Calculated properties

When HfTi₂O₆ (C2/m, monoclinic) is calculated with HSE06, the calculated E_g (direct) is 4.28 eV.